Computed values

| Compound | Space group | Case | Theory | Remark | Substitution energy E$_{sub}$ [eV] |
|---|---|---|---|---|---|
| D022 Pd$_{3}$In | - | substitutional lead on the palladium site (Pb$_{\mathrm{Pd}}$) (site 2 of 2), 1 in 24 | DFT (PBEsol) | doubtful | 1.08 |
| tetragonal Ru$_{2}$Al$_{3}$ | I4/mmm | substitutional cobalt on the aluminum site (Co$_{\mathrm{Al}}$) (next to 6 Al and 8 Ru), 1 in 15 | DFT (PBEsol) | - | 2.16 |
| orthorhombic BaHfS$_{3}$ | Cmmm | substitutional selenium on the sulfur site (Se$_{\mathrm{S}}$) (6-fold site), 1 in 18 | MACE-MPA-0+D3(BJ) (machine-learned potential) | - | 0.38 |
| tetragonal Ni$_{8}$AgCu$_{3}$Sn$_{4}$ | P4/mmm | substitutional antimony on the tin site (Sb$_{\mathrm{Sn}}$) (next to 4 Ag, 2 Cu and 8 Ni), 1 in 8 | N12 | doubtful: it includes the strain energy of another functional's geometry | 0.07 |
| tetragonal Al | I4/mmm | substitutional beryllium (Be$_{\mathrm{Al}}$), 1 in 36 | HSE06 hybrid DFT | - | 0.71 |
| hexagonal Li$_{2}$NbVSe$_{4}$ | P$\bar{6}$m2 | substitutional sodium on the lithium site (Na$_{\mathrm{Li}}$), 1 in 8 | r2SCAN meta-GGA | - | 0.42 |
| trigonal PdAu$_{3}$Ag$_{5}$Sn$_{3}$ | P3m1 | substitutional platinum on the palladium site (Pt$_{\mathrm{Pd}}$), 1 in 4 | MS0 | doubtful: it includes the strain energy of another functional's geometry | 0.28 |
| rhombohedral HgGeF$_{6}$ | R$\bar{3}$ | substitutional indium on the mercury site (In$_{\mathrm{Hg}}$), 1 in 4 | r2SCAN+D3(BJ)-ATM | - | -2.42 |
| monoclinic InMoO$_{4}$F | C2/m | substitutional phosphorus on the oxygen site (P$_{\mathrm{O}}$) (site 3 of 3), 1 in 16 | HSE06 hybrid DFT | - | 5.03 |
| triclinic Ga$_{6}$Al$_{2}$P$_{7}$Sb | P1 | substitutional magnesium on the aluminum site (Mg$_{\mathrm{Al}}$) (next to 2 P and 2 Sb), 1 in 4 | HSE06 hybrid DFT | - | 0.67 |
| tetragonal SrZn$_{2}$Al$_{6}$ | P4/mmm | substitutional potassium on the strontium site (K$_{\mathrm{Sr}}$), 1 in 4 | DFT (PBEsol) | - | 1.57 |
| WAl12 | Im-3 | Zn substituting for Al, 1 in 24 | TM | doubtful: it includes the strain energy of another functional's geometry | 0.38 |